Calculated properties

## GaBa2HP4O14 [P-1]
r2SCAN results
magnitude of the Ga quadrupole coupling constant: 4.32 MHz
highest Ga NQR frequency: 2.38 MHz
electric field gradient (EFG) V_zz at hydrogen nuclei: 0.49 ×10²¹ V/m²
η_Q(H): 0.59
magnitude of the H quadrupole coupling constant: 0.034 MHz
highest H NQR frequency: 0.030 MHz

## V2MnSe4 [C2/m]
r2SCAN results
magnitude of the V quadrupole coupling constant: 3.73 MHz
highest V NQR frequency: 0.798 MHz

## ordered Rb0.5K0.5BH4 [R-3m]
r2SCAN results
magnitude of the K quadrupole coupling constant: 0.155 MHz
highest K NQR frequency: 0.077 MHz
electric field gradient (EFG) V_zz at boron nuclei: -0.045 ×10²¹ V/m²
η_Q(B): 0.00
magnitude of the B quadrupole coupling constant: 0.045 MHz
highest B NQR frequency: 0.022 MHz

## SnGa2In3Ba5 [P-6m2]
r2SCAN results
magnitude of the Ga quadrupole coupling constant: 7.81 MHz
highest Ga NQR frequency: 3.91 MHz
electric field gradient (EFG) V_zz at tin nuclei: -1.83 ×10²¹ V/m²
η_Q(Sn): 0.00

## Pt6Ni2Mn [C2/m]
r2SCAN results
magnitude of the Ni quadrupole coupling constant: 18.6 MHz
highest Ni NQR frequency: 9.37 MHz

## Zn4NiBa2 [I4/mmm]
r2SCAN results
magnitude of the Ni quadrupole coupling constant: 7.58 MHz
highest Ni NQR frequency: 3.79 MHz

## Sc2Ni2Sn [Immm]
r2SCAN results
magnitude of the Ni quadrupole coupling constant: 24.4 MHz
highest Ni NQR frequency: 12.9 MHz
electric field gradient (EFG) V_zz at tin nuclei: 9.56 ×10²¹ V/m²
η_Q(Sn): 0.40

## Lu2AlSi2 [Immm]
r2SCAN results
magnitude of the Al quadrupole coupling constant: 5.66 MHz
highest Al NQR frequency: 1.60 MHz
electric field gradient (EFG) V_zz at silicon nuclei: 3.17 ×10²¹ V/m²
η_Q(Si): 0.78

## Ga3CuRh4La2 [P-4m2]
r2SCAN results
magnitude of the Cu quadrupole coupling constant: 6.11 MHz
highest Cu NQR frequency: 3.06 MHz

## C10H12BrNO3 [P21]
r2SCAN+rVV10 results
magnitude of the Br quadrupole coupling constant: 548 MHz
highest Br NQR frequency: 275 MHz

## HfCuRbTe2Se [Cmcm]
r2SCAN+rVV10 results
magnitude of the Cu quadrupole coupling constant: 10.4 MHz
highest Cu NQR frequency: 5.44 MHz
electric field gradient (EFG) V_zz at hafnium nuclei: -7.04 ×10²¹ V/m²
η_Q(Hf): 0.45
magnitude of the Hf quadrupole coupling constant: 574 MHz
highest Hf NQR frequency: 120 MHz

## La2BaF8 [C2/m]
r2SCAN results
magnitude of the La quadrupole coupling constant: 36.8 MHz
highest La NQR frequency: 7.89 MHz

## Ba2ZnZrS5 [Cmc21]
r2SCAN+rVV10 results
magnitude of the Zr quadrupole coupling constant: 28.5 MHz
highest Zr NQR frequency: 8.14 MHz

## AlIn4Mg3 [I4/mmm]
r2SCAN results
magnitude of the Al quadrupole coupling constant: 1.22 MHz
highest Al NQR frequency: 0.367 MHz

## V2Rb2Cs2O7 [C2/m]
r2SCAN results
magnitude of the V quadrupole coupling constant: 5.05 MHz
highest V NQR frequency: 1.07 MHz

## ZnGeO3 [Pmma]
r2SCAN results
magnitude of the Ge quadrupole coupling constant: 29.4 MHz
highest Ge NQR frequency: 4.85 MHz

## ordered Cs0.5Rb0.5HgCl3 [C2/c]
r2SCAN+rVV10 results
magnitude of the Rb quadrupole coupling constant: 6.85 MHz
highest Rb NQR frequency: 3.95 MHz

## Cu2Pd9Mo [P4/mmm]
r2SCAN results
magnitude of the Cu quadrupole coupling constant: 3.46 MHz
highest Cu NQR frequency: 1.73 MHz

## Cu2NiLa [R3m]
r2SCAN results
magnitude of the Ni quadrupole coupling constant: 19.7 MHz
highest Ni NQR frequency: 9.87 MHz

## CsCaN3O6 [R3]
r2SCAN results
magnitude of the Ca quadrupole coupling constant: 0.363 MHz
highest Ca NQR frequency: 0.078 MHz
electric field gradient (EFG) V_zz at nitrogen nuclei: -11.5 ×10²¹ V/m²
η_Q(N): 0.31
magnitude of the N quadrupole coupling constant: 5.66 MHz
highest N NQR frequency: 4.68 MHz

## ordered Y2CSe0.5S0.5 [P-6m2]
r2SCAN results
magnitude of the S quadrupole coupling constant: 2.24 MHz
highest S NQR frequency: 1.12 MHz

## Sr2EuV2O8 [R-3m]
r2SCAN results
magnitude of the Eu quadrupole coupling constant: 557 MHz
highest Eu NQR frequency: 167 MHz
electric field gradient (EFG) V_zz at vanadium nuclei: -0.71 ×10²¹ V/m²
η_Q(V): 0.00
magnitude of the V quadrupole coupling constant: 0.890 MHz
highest V NQR frequency: 0.191 MHz

## AlPdCa [Pbcm]
r2SCAN results
magnitude of the Al quadrupole coupling constant: 7.79 MHz
highest Al NQR frequency: 2.25 MHz

## Ag2RbAsO4 [I-42m]
r2SCAN results
magnitude of the O quadrupole coupling constant: 7.31 MHz
highest O NQR frequency: 2.08 MHz